Computed values

MgHfRh4Zn2 (space group No. 123), V_{Zn}^{0} defect (site 2 of 2), 32-atom cell by vdW-DF3-opt2 → near-Fermi-level density of states (DOS, window half-width ≈ 0.4 eV) 0.479 states/eV per atom